compound, symmetry, system, method, remark, result
"*SiH4 + *F → *SiH3 + *HF on tetragonal MoSi2(112), Si-terminated, with 9.7 F/nm² preadsorbed", -, in-plane cell area 1.24 nm², harmonic transition-state theory on optB88-vdW//rev-vdW-DF2, "the same calculation in rev-vdW-DF2 missed its lab check on clean surfaces' barriers; the surface itself rearranges; the layer rearranges into a higher form than its reference, and a lower one may exist; may include a further rebuilding of the surface", "log10 of the forward rate constant in site⁻¹ s⁻¹ at 200 °C and unit coverages -12.9; log10 of the forward rate constant in site⁻¹ s⁻¹ at 300 °C and unit coverages -8.5; log10 of the forward rate constant in site⁻¹ s⁻¹ at 400 °C and unit coverages -5.5; log10(k_rev/s⁻¹) at 300 °C, per site at unit coverages 1.5"
non-crystalline In-Zn oxide of metal composition In:Zn = 1:3, -, "In atom (with a share of the trapped electrons; neighbours O at 2.19, 2.27, 2.28 and 2.29 Å; nearest metal Zn at 2.55 Å; 2.57 Å from the defect) at interstitial H (charge -1; as a hydroxyl; nearest metals In at 2.6 Å, Zn at 2.7 Å, In at 2.7 Å, Zn at 2.9 Å and Zn at 2.9 Å)", HSE06 ΔSCF on r2SCAN geometries, "not checked against measurements; a learned potential made the glass; it may ionize in a larger cell; metals trap two of the electrons, and in HSE06 such forms are almost never as stable as charge +1; includes a lasting rearrangement of the glass; without the cell's charged background, about 0.2 eV higher per unit of positive charge", In 3d BE shift vs. mean In BE of the defect-free film -0.43 eV
Re_5 cluster on 1L-MoS2, -, "most stable configuration found, no reaction with the surface", r2SCAN+rVV10, this method missed its lab check; the intact adatom is only metastable; rests on an intact structure that is metastable against reacting with the surface, energy to remove one atom from the cluster as an isolated adatom 3.50 eV
H abstraction from HCOOH* forming COOH* and H* on Rh(111) functionalized with 1.9 acac per nm², -, "1.57 nm² cell, acac: acetylacetonate", rev-vdW-DF2, -, "C-H separation at the saddle point for the dissociating bond 1.42 Å; ν_imag of the transition state (magnitude, slab frozen) 547 1/cm; q_ads(TS), net Bader charge -0.25 e; zero-point vibrational energy correction to the forward reaction barrier -0.14 eV"
amorphous InGaZnO4 with 6.9 OH/nm², -, "band of the O-H stretch of OH bonded to Ga and In (one mode per cell) at the reacting site before the step O-H* + MoO2Cl2 → O-MoO2Cl* + HCl, in-plane cell area of 1.2 nm²", rev-vdW-DF2, "one small patch, and a learned potential made the glass", average bond length for the stretching mode 0.975 Å
aluminum arsenide (AlAs), "F-43m, #216", "substitutional Si on the As site at the As-core 90° Shockley partial, Burgers vector 1/6⟨112⟩, line along ⟨110⟩, glide plane (111), core structure: glide set, with the double-period reconstruction, one defect per 16.1 Å of line", HSE06 on r2SCAN geometries, "the same calculation in r2SCAN missed its lab check in Si; includes the potential of a charged line, which depends on the cell", "defect–dislocation binding energy at EF = EV + 0.77 eV, positive for attraction 1.26 eV; defect–dislocation binding energy at EF = EV + 1.45 eV, positive for attraction 1.26 eV"
non-crystalline In-Ga oxide of metal composition In:Ga = 3:1, -, "Ga atom (neighbours O at 1.82, 1.85 and 1.87 Å; H at 1.57 Å; nearest metal In at 3.24 Å; 1.57 Å from the defect) at interstitial H (charge -1; as H on metal; nearest metals Ga at 1.6 Å, In at 2.4 Å, In at 3.1 Å, In at 3.3 Å and Ga at 3.6 Å)", r2SCAN meta-GGA, such values missed their lab check; a learned potential made the glass; usually not the lowest form at this charge; includes a lasting rearrangement of the glass, ⁷¹Ga quadrupole coupling constant (C_Q) -16.6 MHz; EFG asymmetry parameter η 0.69
low-cristobalite SiO2 (101) facet terminated by single silanols at 4.9/nm², -, "surface O atom (bonded to Si, and to Cu of the adsorbate; 0.3 Å below the adsorbate-free surface's top heavy atom) beside the adsorbed product of the step O-Cu(hfac)* + N2H4 → O-Cu(NHNH2)* + Hhfac (earlier: Cu(hfac)2 binds at O-H and loses hfac as Hhfac), surface concentration Γ = 0.61 nm⁻²", r2SCAN ΔSCF on r2SCAN+rVV10 geometries, "its lab check passed, but had no case like this; the product may have lower forms", BE(O 1s) relative to E_vac of the surface prior to adsorption (single-line experimental calibration) 536.51 eV; O 1s relative binding energy (substrate line set to zero) -1.46 eV; initial-state part of BE(O 1s) − BE(substrate O 1s) -0.81 eV; core-hole screening contribution to the O 1s BE shift relative to the substrate signal -0.65 eV
monoclinic zirconia, -, "Hg substituting for Zr, charge -1, spin 1/2, about C1 symmetry, nucleus: Zr with 7 O at 2.01 to 2.33 Å, 4.67 Å from the atom with the most spin", r2SCAN on HSE06 geometries, this charge is never the stable one, e²qQ/h (⁹¹Zr) 21.2 MHz; spin density integrated over the atom's Voronoi cell 0.004 electrons
hexagonal La2O3, P-3m1, "Si on La's site next to Y on La's site, charge +1, C1 but nearly Cs symmetry, local vibrational mode: the highest of 4, mainly a stretch of O-Si", r2SCAN meta-GGA, -, fraction of the mode's kinetic energy localized on the defect's Si atom 0.47; squared amplitude of the normalised mass-weighted eigenvector on one O atom at a distance of 1.64 Å from the defect Si 0.43; proportion of the vibrational mode's kinetic energy carried by an O neighbour 1.66 Å away from the Si of the defect (greater share of 2 such neighbours) 0.06; proportion of the vibrational mode's kinetic energy carried by an O neighbour 1.66 Å away from the Si of the defect (lesser share of 2 such neighbours) 0.02; angle of the mode eigenvector to the crystallographic c axis at the defect's silicon atom 75 °
gaseous IrF(NH2), -, name: amidofluoroiridium, G0W0@ωB97X-D3(BJ)//ωB97X-D3(BJ), not checked against measurements; a ground state's spin is unsure, "binding energy of occupied level 1 counted down from the HOMO, degenerate levels counted once 8.8 eV; binding energy of occupied level 2 counted down from the HOMO, degenerate levels counted once 9.3 eV; binding energy of occupied level 3 counted down from the HOMO, degenerate levels counted once 9.3 eV; binding energy of occupied level 4 counted down from the HOMO, degenerate levels counted once 9.8 eV; binding energy of occupied level 5 counted down from the HOMO, degenerate levels counted once 10.3 eV; binding energy of occupied level 6 counted down from the HOMO, degenerate levels counted once 12.2 eV"
Ti2N, P42/mnm, "anti-rutile-type structure, in shear on (010) along [001], other stresses relaxed", r2SCAN meta-GGA, -, elastic strain energy per atom at a shear strain of 18.4% 180.4 meV atom⁻¹; elastic strain energy per atom at a shear strain of 19.2% 196.2 meV atom⁻¹; elastic strain energy per atom at a shear strain of 21% 224.7 meV atom⁻¹
OH-containing Si_3≡Si dangling-bond site near the HfSiO4/Si(001) interface, -, "0.6 Å deep in Si, interface 2, bottom Si(001)/HfSiO4 interface", r2SCAN meta-GGA, one site in one model; its depth differs with its charge; this method missed its lab check, "r(O-H) at charge 0 0.974 Å; oxygen–hydrogen harmonic stretching wavenumber, charge state 0 3533 1/cm; anharmonic ν̃(O–H) stretch, charge state 0 3273 1/cm; harmonic O-D stretching-mode wavenumber in the 0 charge state 2572 1/cm; anharmonic O-D LVM wavenumber, q = 0 2435 1/cm"
fluorinated monoclinic HfO2(001) with 7.6 × 10¹⁴ bridging F atoms/cm², -, "Zr atom (bonded to 4 Cl, and to O and F of the surface) of intact adsorbed ZrCl4, surface concentration Γ = 0.95 nm⁻²", r2SCAN ΔSCF on r2SCAN+rVV10 geometries, "its lab check passed, but had no case like this; one of several forms of this termination; the surface is metastable, as it has a lower form; its calibration, in a metal, may not carry over; less sure for a transition metal in a compound", BE(Zr 3d5/2) relative to E_vac of the surface prior to adsorption (single-line experimental calibration) 188.23 eV
F penetration into TiSi(210) (Si/Ti termination), -, "axes b < c < a, the most weakly bound atom of an adsorbed layer of 10.3 F atoms/nm² (10 per cell), with the others left on the surface, from its most stable site on the surface to that up to 2.15 Å deep", rev-vdW-DF2 + harmonic transition-state theory, "not checked against measurements; metastable, as a structure with a displaced host atom lies lower", common logarithm of the first-order rate constant (s⁻¹) at 200 °C -12.7; common logarithm of the first-order rate constant (s⁻¹) at 300 °C -8.3; common logarithm of the first-order rate constant (s⁻¹) at 400 °C -5.2
interstitial O near the interface of amorphous ZrO2 on amorphous SiO2, -, "0.4 Å into the amorphous ZrO2 from interface 1, bonded to 1 O + 1 Zr at charge +2, bonded to 1 Si + 1 Zr at charge -2", HSE06 hybrid DFT, one site in one model; a metastable level; includes a wider rearrangement of the stack; not converged with the cell's size; this method missed its lab check, "Et − Ev (+1/-2), a-ZrO2 1.34 eV; Et − Ev (0/-1), a-ZrO2 1.57 eV; trap depth below the conduction band of amorphous ZrO2, 0/-1 transition 3.49 eV; Et − Ev (0/-1), a-SiO2 2.34 eV; trap depth below the conduction band of amorphous SiO2, 0/-1 transition 5.13 eV; Et − Ev (-1/-2), a-ZrO2 1.12 eV"
α-Ga2O3 (R-3c) with a 2.08% H fraction on the O sublattice (1.3×10²¹ cm⁻³), -, "periodically repeated neutral dopants, lattice constants fixed at the undoped r2SCAN values, no SOC", LAK on r2SCAN geometries, not checked against measurements, "change in VBM energy due to doping, with the host atom cores as reference -0.040 eV; remaining spectral weight at the top of the valence band 93 %; H contribution to the valence band maximum 0.1 %; conduction-band shift ΔEc relative to the undoped crystal, aligned at the host cores 0.138 eV; retained spectral weight at the conduction band minimum (CBM) 95 %; H contribution to the conduction band minimum 1.3 %"
Ir-on-Ir(211) thermal ALD (Ir(hfac)(CO)2 → H2O), -, "doses: 10 Pa for 2 s then 100 Pa for 10 s, with 5 s purges, hfac: hexafluoroacetylacetonate", a mean-field microkinetic model on optB88-vdW//rev-vdW-DF2 (worse than guessing on published processes), "this model missed its lab check; every site acts as a step edge in the model; the precursor already loosens a ligand as it lands; the model has no sink for the precursor's carbon, so any that stays limits growth", low-temperature edge of the ALD window for temperatures scanned from 50 to 400 °C 200 °C
"Mg/Ta co-substituted ZrO2 (monoclinic, P21/c) with cation fractions of 6.25% and 12.5%, respectively", -, "fully relaxed, single Zr26Ta4Mg2O64 SQS", r2SCAN meta-GGA, not checked against measurements, ⟨ε∞⟩ 4.84
cobalt (Co), "Fm-3m, #225", "under uniaxial tension along [100], all other stress components relaxed", DFT (PBEsol), -, elastic modulus E in the small-strain limit 201 GPa
vapor-phase protolysis WOCl4 + CH3CH(CH3)OH -> WO(CH3CH(CH3)O)Cl3 + HCl, -, -, ωB97M-V//ωB97X-D3(BJ), this method missed its lab check on transition metals' reaction enthalpies, enthalpy of reaction at 298 K -42.7 kJ mol⁻¹; Gibbs free energy of reaction at 100 °C and 1 bar -32.5 kJ mol⁻¹; Gibbs free energy of reaction at 200 °C and 1 bar -29.2 kJ mol⁻¹; Gibbs free energy of reaction at 300 °C and 1 bar -25.8 kJ mol⁻¹; Gibbs free energy of reaction at 400 °C and 1 bar -22.4 kJ mol⁻¹
perovskite BaTiO3 with 4 Y for Ba and 4 Al for Ti in 8 formula units, -, "one quasi-random cell, stress-free, space group P1, pseudocubic axes a ≤ b ≤ c", DFT-LDA, not checked against measurements, a-axis lattice constant 3.801 Å; lattice constant b 3.809 Å; c lattice parameter 3.853 Å; volume per f.u. 55.78 Å^3; maximum lattice angle deviation from 90° 0.1 °
amorphous In-Zn oxide (In:Zn = 2:1), -, "O atom (bonded to 4 In; 2.73 Å from the defect) at an O vacancy holding one H (charge +1; as H on metal; the missing O was bonded to 3 In and 1 Zn; nearest metals In at 2.1 Å, In at 2.2 Å, In at 2.5 Å, Zn at 2.7 Å and In at 3.6 Å)", HSE06 on r2SCAN geometries, such values missed their lab check; a learned potential made the glass; includes a lasting rearrangement of the glass, ¹⁷O quadrupolar coupling constant C_Q -2.17 MHz
single O vacancy in the near-interface region of an amorphous SiO2/(010)-oriented β-Ga2O3 structure, -, "z = 4.3 Å into a-SiO2 (z = 0 at interface 1), bonding neighbors: 2 Si", r2SCAN meta-GGA, one site in one model; a metastable level in HSE06; the same calculation in HSE06 missed its lab check, (+1/0) charge-state transition level above the valence-band edge of β-Ga2O3 0.53 eV